Ag1 Ca1 Y1 Zn1 [P4mm, No. 99] / LDA (VWN) / average Fermi velocity: 3.786 10⁵ m/s
Ge1 Nb1 Ti1 [P-62m, No. 189] / r2SCAN meta-GGA / atomic volume: 16 Å3/atom
Cd1 Li2 S1 Se2 Si1 Te1 [Cm, No. 8], +1.6% (001) biaxial strain / DFT (PBEsol) / strain energy per atom: 1.991 meV/atom / mean in-plane stress σ_∥ (positive = tensile): 0.818 GPa
NiCu2Pt [P4/mmm] / TM (remark: doubtful: it includes the strain energy of another functional's geometry) / formation energy from the elements: -0.1 eV/atom